Simulation summary

Task: estimate the LC-ωPBE result for a Si dangling bond (backed by three O) near the interface of nitrided SiO2 on Si(001) (5.8 Å into the amorphous SiO2 from interface 1, total charge 0, reaction: Si• + H2 → Si-H + H) (remark: one path at one site in one model; the same calculation in HSE06 missed its lab check).
Answer: initial-state energy on the reaction path, measured from the bare neutral dangling bond and isolated H2 0.57 eV, ETS − E(DB⁰) − E(H2, gas) 1.00 eV, final-state energy on the reaction path, measured from the unreacted neutral dangling bond and isolated H2 0.69 eV and reaction energy from isolated reactants to isolated products 0.37 eV

Task: estimate the ωB97M-V without VV10//ωB97X-D3(BJ) result for gaseous HfF4(AsH3) (name: (arsine)tetrafluorohafnium).
Answer: dipole moment 4.26 D

Q: What does transition-state theory on r2SCAN+rVV10 (no better than guessing on published processes) give for the initial uptake of tetrakis(dimethylamido)hafnium after the inhibitor chlorotrimethylsilane (100 Pa; a layer with a one-molecule gap in each cell wherever it stays) on clean Ru(0001) surface versus an a-HfO2 surface with 6.7 OH groups per nm² (partial pressure of the precursor: 10 Pa) (remark: this method missed its lab check on sticking probabilities; first steps on ideal surfaces, not a film's selectivity; one patch of a glass that a learned potential made; this approach missed its lab check on selectivity; uptake on HfO2 is rough; uptake on Ru(0001) may be too high)?
A: The decadic logarithm of the uptake rate ratio r(Ru(0001))/r(HfO2) at 150 °C is 0.0 and the decadic logarithm of the uptake rate ratio r(Ru(0001))/r(HfO2) at 250 °C is 0.0.

Q: What does harmonic transition-state theory on r2SCAN+rVV10//rev-vdW-DF2 give for Ti(NH2)I(ads) → TiI(ads) + NH2(ads) on mixed-terminated (N/Ti) TiN(100) (remark: the same calculation in rev-vdW-DF2 missed its lab check on barriers)?
A: The lg(k_fwd/s⁻¹) at 200 °C is -7.0, the lg(k_fwd/s⁻¹) at 300 °C is -3.6, the lg(k_fwd/s⁻¹) at 400 °C is -1.1 and the log10 kb (s⁻¹ per site, unit coverages) at 300 °C is 11.1.